Calculated properties

crystal; symmetry; system; method; remark; result
GaN; -; point defect Ag(Ga), charge +1, spin 3/2, about C3v symmetry, nucleus: Ga with 4 N at 1.94 to 1.95 Å, 6.1 Å from the atom with the most spin, mean of 6 alike; r²SCAN on HSE06 geometries; -; "quadrupole coupling eQVzz/h of ⁶⁹Ga 1.50 MHz; net spin on the atom (in its Voronoi cell) 0.000 electrons"
β-Ga2O3; -; point defect Ag(Ga), charge +1, spin 1/2, on the Ga site with 6 O at a mean 2.00 Å, about C1 symmetry, nucleus: Ga with 6 O at 1.93 to 2.04 Å, 4.97 Å from the atom with the most spin; hybrid DFT (HSE06); -; "quadrupole coupling eQVzz/h of ⁶⁹Ga 11.1 MHz; field-gradient asymmetry η 0.09; net spin on the atom (in its Voronoi cell) -0.001 electrons; net s spin on the atom (in its PAW sphere) -0.001 electrons; net p spin on the atom (in its PAW sphere) -0.001 electrons"
rutile (TiO2); -; Ga(Ti)–Al(Ti) pair, charge -1, spin 1/2, about C1 symmetry, nucleus: Ga with 6 O at 1.94 to 2.06 Å, part of the defect, 2.06 Å from the atom with the most spin; hybrid DFT (HSE06); this charge is never the stable one; "quadrupole coupling eQVzz/h of ⁶⁹Ga -9.55 MHz; field-gradient asymmetry η 0.82; net spin on the atom (in its Voronoi cell) -0.006 electrons; net s spin on the atom (in its PAW sphere) -0.003 electrons; net p spin on the atom (in its PAW sphere) -0.006 electrons"
ordered Hf0.5Zr0.5O2; #7; V(O)–Ga(Hf) pair, polar orthorhombic phase, Hf and Zr in alternate (001) planes, charge 0, spin 1/2, on the O site with 2 Hf and 1 Zr at a mean 2.11 Å, about C1 symmetry, nucleus: Ga with 5 O at 1.99 to 2.27 Å, part of the defect and with the most spin; r²SCAN on HSE06 geometries; this charge is never the stable one; "quadrupole coupling eQVzz/h of ⁶⁹Ga 14.0 MHz; net spin on the atom (in its Voronoi cell) 0.425 electrons"
θ-Al2O3; -; H(i)–Ga(Al) pair, charge 0, spin 1/2, on the Al site with 4 O at a mean 1.77 Å, about C1 symmetry, nucleus: Ga with 4 O at 1.83 to 1.89 Å and 1 H at 1.97 Å, part of the defect, 1.97 Å from the atom with the most spin; DD-PBE0 on HSE06 geometries; this charge is never the stable one; "quadrupole coupling eQVzz/h of ⁶⁹Ga 14.8 MHz; net spin on the atom (in its Voronoi cell) 0.027 electrons"
4H-SiC; -; Ga(Si)–Ga(Si) pair, 4H polytype, charge -1, spin 1/2, on the hexagonal site of Si and the hexagonal site of Si, about Cs symmetry, nucleus: Ga with 4 C at 1.98 to 2.03 Å, part of the defect, 2.01 Å from the atom with the most spin, mean of 2 alike; PBEsol on HSE06 geometries; -; "quadrupole coupling eQVzz/h of ⁶⁹Ga 21.1 MHz; net spin on the atom (in its Voronoi cell) 0.027 electrons"
InGaZnO4; P2/m; Ir on Ga's site, Ga and Zn ordered in rows, charge 0, spin 1, about Cs symmetry, nucleus: Ga with 5 O at 1.91 to 2.04 Å, 3.12 Å from the atom with the most spin; r²SCAN on HSE06 geometries; -; "quadrupole coupling eQVzz/h of ⁶⁹Ga 11.2 MHz; net spin on the atom (in its Voronoi cell) -0.002 electrons"
AlN; -; N(i)–Ga(Al) pair, charge +1, spin 1, about Cs symmetry, nucleus: Ga with 4 N at 1.89 to 1.96 Å, part of the defect, 1.96 Å from the atom with the most spin; r²SCAN on HSE06 geometries; -; "quadrupole coupling eQVzz/h of ⁶⁹Ga 45.9 MHz; net spin on the atom (in its Voronoi cell) 0.031 electrons"